| formula | space group | theory | remark | mixing enthalpy with respect to C2/m Ga2O3 and C2/m Gd2O3 [meV/atom] |
|---|---|---|---|---|
| Ga1 Gd3 O6 | Cm | hybrid DFT (HSE06) | doubtful: the cell and its end members may not have kept one structure | 131.6 |